Calculated properties

We ran r²SCAN-D4//ωB97X-D3(BJ) on the ionizing electron–Mo(CO)2(NO) collision in the gas phase that yields the Mo(CO)(NO) cation, a neutral CO fragment and 2 free electrons (remark: not checked against measurements) and found that its 0 K thermochemical limit for the reaction is 9.24 eV.
When the gas-phase dissociative electron attachment e⁻ + PhCOOH → C7H5O2⁻ (SMILES [O]C(=O)c1ccccc1) + H (parent molecule: benzoic acid) is calculated with ωB97M-V//ωB97X-D3(BJ) (remark: not checked against measurements), the 0 K thermochemical limit for the reaction is 1.11 eV.
When the electron-induced dipolar dissociation of gaseous GaH2Br into H⁻ and GaHBr⁺ is calculated with CCSD(T)//ωB97X-D3(BJ) (remark: not checked against measurements), the 0 K thermochemical limit for the reaction is 9.99 eV.
We ran B2GP-PLYP-D3(BJ)//ωB97X-D3(BJ) on the electron-induced dipolar dissociation of gaseous FeCl2(CO)2 into Cl⁻ and FeCl(CO)2⁺ (remark: not checked against measurements) and found that its 0 K thermochemical limit for the reaction is 7.58 eV.
We ran PBE0-D3(BJ)//ωB97X-D3(BJ) on the gas-phase dissociative ionization e⁻ + HfCp(OMe) → HfCp + OCH3⁺ (rearranged) + 2 e⁻ (remark: not checked against measurements) and found that its 0 K thermochemical limit for the reaction is 12.47 eV.
We ran PBE0-D3(BJ)//ωB97X-D3(BJ) on the gas-phase ion-pair formation e⁻ + W(tBu)F5 → W(tBu)F4⁺ + F⁻ + e⁻ (remark: not checked against measurements) and found that its 0 K thermochemical limit for the reaction is 8.70 eV.
When the gas-phase ion-pair formation e⁻ + Ge(allyl)Me3 → GeMe3⁺ + allyl⁻ + e⁻ is calculated with r²SCAN-D4//ωB97X-D3(BJ) (remark: not checked against measurements), the 0 K thermochemical limit for the reaction is 8.49 eV.
When the ionizing electron–Mo(CO)4(PH3) collision in the gas phase that yields the Mo(CO)3(PH3) cation, a neutral CO fragment and 2 free electrons is calculated with B2GP-PLYP-D3(BJ)//ωB97X-D3(BJ) (remark: not checked against measurements), the 0 K thermochemical limit for the reaction is 9.43 eV.
We ran r²SCAN-D4//ωB97X-D3(BJ) on electron-impact production of H⁺ from gaseous BaH with neutral Ba and 2 free electrons in the final state (remark: not checked against measurements) and found that its 0 K thermochemical limit for the reaction is 16.03 eV.
When the gas-phase dissociative ionization e⁻ + CoOBr2 → CoOBr + Br⁺ + 2 e⁻ is calculated with r²SCAN-D4//ωB97X-D3(BJ) (remark: not checked against measurements; the double hybrid and the other functionals disagree), the 0 K thermochemical limit for the reaction is 13.80 eV.
We ran B2GP-PLYP-D3(BJ)//ωB97X-D3(BJ) on the gas-phase dissociative ionization e⁻ + NbO(OH) → Nb(OH) + O⁺ + 2 e⁻ (remark: not checked against measurements) and found that its 0 K thermochemical limit for the reaction is 21.35 eV.
When the gas-phase electron-impact dissociative ionization Ag(PF3) + e⁻ → Ag⁺ + PF3 + 2e⁻ is calculated with B2GP-PLYP-D3(BJ)//ωB97X-D3(BJ) (remark: not checked against measurements), the 0 K thermochemical limit for the reaction is 7.65 eV.
When the gas-phase dissociative electron attachment e⁻ + c-C4H2F6 → C4HF6⁻ (SMILES FC1(F)[CH]C(F)(F)C1(F)F) + H (parent molecule: 1,1,2,2,3,3-hexafluorocyclobutane) is calculated with B2GP-PLYP-D3(BJ)//ωB97X-D3(BJ) (remark: not checked against measurements), the 0 K thermochemical limit for the reaction is 1.25 eV.
We ran CCSD(T)//ωB97X-D3(BJ) on the InH + H⁻ channel of DEA to gaseous InH2 (remark: not checked against measurements) and found that its 0 K thermochemical limit for the reaction is 0.64 eV.
We ran PBE0-D3(BJ)//ωB97X-D3(BJ) on ion-pair production in the gas phase (e + Ni(CO)3(PH3) → CO⁺ + Ni(CO)2(PH3)⁻ + e) (remark: not checked against measurements) and found that its 0 K thermochemical limit for the reaction is 14.55 eV.
We ran ωB97M-V//ωB97X-D3(BJ) on the electron-induced dipolar dissociation of gaseous IrOI into I⁻ and IrO⁺ (remark: not checked against measurements; a ground state's spin is unsure; spin-contaminated) and found that its 0 K thermochemical limit for the reaction is 9.07 eV.